Calculations on interstitial H at the metastable form of the coincidence interface of RuAl(110) with O-terminated α-quartz SiO2(0001) (one solute per 1.26 nm² of interface, lattice-matched at 10:6 surface cells with a 0° twist, mismatch strain of 1.1% and -1% taken up by SiO2) with r2SCAN (remark: not checked against measurements; an idealized interface, with no sites tried inside the SiO2; the partner has distorted; the clean interface may be only metastable; may not be fully relaxed; the host has moments that may be an artifact; the interface was relaxed in a higher electronic state; the fracture surfaces are metastable; the conductor would break within itself first; the bare oxygen-rich face may have a lower form) yield a free-surface segregation energy (interstitial, bulk RuAl reference, solute on the RuAl fracture face, negative = binding) of -1.26 eV.